With HSE06, we obtain for N_O point defect close to the interface of amorphous HfO₂ on amorphous SiO₂ (distance to interface 1 = 0.7 Å, in a-HfO₂, nearest neighbors 1 × Hf, 1 × Si) (remark: one site in one model; a metastable level; this method missed its lab check) a transition level above valence band of amorphous HfO2 (+1/0) of 1.68 eV, a transition level below conduction band of amorphous HfO2 (+1/0) of 3.87 eV, a transition level above valence band of amorphous SiO2 (+1/0) of 2.51 eV, a transition level below conduction band of amorphous SiO2 (+1/0) of 4.97 eV, a transition level above valence band of amorphous HfO2 (0/-1) of 1.58 eV and a transition level below conduction band of amorphous HfO2 (0/-1) of 3.97 eV. With r2SCAN, we obtain for Al_Hf point defect close to the interface of amorphous HfO₂ on amorphous Al₂O₃ (within a-HfO₂, 2.2 Å beyond interface 2, first shell of 6 O) (remark: one site in one model; involves a charge at which the stack's own anions bond to each other; not converged with the cell's size; the same calculation in HSE06 missed its lab check) a transition level above valence band of amorphous HfO2 (+1/-1) of 0.69 eV.